crystal	symmetry	case	theory	remark	conduction-band effective mass [m₀]
polar orthorhombic hafnia	Pca2$_{1}$, #29	uniaxial strain ε = -0.8% along [010]	rev-vdW-DF2	doubtful	1.68
rhombohedral Hg$_{3}$Mg$_{2}$S$_{4}$Se	R3m, #160	-	optB86b-vdW	-	0.06
rhombohedral Al$_{4}$Ga$_{3}$As$_{7}$	R3m, #160	ordered, space group R3m, 29% unlike pairs	PBE+D3(BJ)	-	0.06
monoclinic Sb$_{2}$Sc$_{2}$Se$_{3}$Te$_{3}$	Pm, #6	-	PBE+D3(BJ)	doubtful: the gap is so narrow that the bands may be inverted	0.48
rhombohedral Al$_{2}$Sc$_{3}$N$_{5}$	R$\bar{3}$m, #166	-	DFT-PBE	-	0.33
hexagonal LuH$_{3}$O$_{3}$	P6$_{3}$, #173	-	DFT-PBEsol	-	0.47
orthorhombic SnTiPb$_{2}$O$_{6}$	Pmm2, #25	-	DFT-PBEsol	-	0.62
Zn2SSe	P3m1	-4.5% biaxial strain in the (0001) plane	MS2	-	0.15
Ca2WTeO8	I-4	-	LAK	-	1.12
orthorhombic MoW$_{3}$O$_{8}$	Imm2, #44	-	rev-vdW-DF2	-	0.65
trigonal Al$_{3}$Ga$_{2}$BN$_{6}$	P3m1, #156	-	RPBE	-	0.29
rhombohedral GeSi$_{7}$C$_{8}$	R3m, #160	uniaxial strain ε = -3% along [0001]	DFT-PBE	-	0.42